{"compound": "ScAs (100)/HgF2 (100) junction", "method": "r²SCAN+rVV10", "shortest distance across [Å]": 1.89, "interface dipole [eV]": -2.86}
{"compound": "R-3m KYS2(10-14) on P3221 SiO2(10-10)", "method": "r²SCAN+rVV10", "shortest distance across [Å]": 2.06}
{"compound": "Fm-3m LaSb(100) on Fm-3m CaF2(111)", "method": "r²SCAN+rVV10", "shortest distance across [Å]": 2.48, "interface dipole [eV]": 0.847}
{"compound": "Fm-3m ScS(100) on Fm-3m CaF2(110)", "method": "r²SCAN+rVV10", "shortest distance across [Å]": 2.31, "interface dipole [eV]": 1.72}
{"compound": "TaO2 (100)/Ba2ZnO3 (010) junction", "method": "r²SCAN+rVV10", "shortest distance across [Å]": 2.79, "interface dipole [eV]": 2.05}
{"compound": "ErMg (111)/AcCl3 (10-10) junction", "method": "r²SCAN+rVV10", "shortest distance across [Å]": 2.54, "interface dipole [eV]": -0.381}
{"compound": "Li (100)/Pd4Se (100) junction, lattice match 2", "method": "r²SCAN+rVV10", "shortest distance across [Å]": 2.36}
{"compound": "Al (111)/TlBiS2 (10-14) junction, lattice match 2", "method": "r²SCAN+rVV10", "shortest distance across [Å]": 2.41, "interface dipole [eV]": 0.320}
{"compound": "Pm-3m PrHg(110) on F-43m CdTe(110)", "method": "r²SCAN+rVV10", "shortest distance across [Å]": 2.86, "interface dipole [eV]": -0.960}
{"compound": "Fm-3m TaC(100) on P42/nmc HgI2(001)", "method": "r²SCAN+rVV10", "shortest distance across [Å]": 3.02, "interface dipole [eV]": -1.07}
{"compound": "Ir3Si (101)/IrF3 (01-12) junction", "method": "r²SCAN+rVV10", "shortest distance across [Å]": 1.78, "interface dipole [eV]": -2.49}
{"compound": "tetragonal YSi2 (001)/hexagonal MoS2 (0001) junction", "method": "r²SCAN+rVV10", "shortest distance across [Å]": 2.86, "interface dipole [eV]": -0.108}
{"compound": "Ir2Si (010)/ferroelectric orthorhombic HfO2 (100) junction", "method": "r²SCAN+rVV10", "shortest distance across [Å]": 1.72, "interface dipole [eV]": 0.464}
{"compound": "TbMg (100)/cubic ZnS (100) junction, lattice match 2", "method": "r²SCAN+rVV10", "shortest distance across [Å]": 2.55, "interface dipole [eV]": -2.82}
{"compound": "Pm-3m LaPd3(100) on P42/ncm AuI(001)", "method": "r²SCAN+rVV10", "shortest distance across [Å]": 2.86, "interface dipole [eV]": 0.489}
{"compound": "Ni (110)/Cu2CdSiTe4 (110) junction", "method": "r²SCAN+rVV10", "shortest distance across [Å]": 2.22, "interface dipole [eV]": -0.598}